Mg–vacancy pair in polar HfO2 (four-coordinated vacancy site, Δμ(O) = −2 eV)
functional: VASP (HSE06 single points, Freysoldt)
adiabatic detrapping energy of the first captured electron: 1.92 eV
first-electron lattice relaxation energy E_rel: 1.30 eV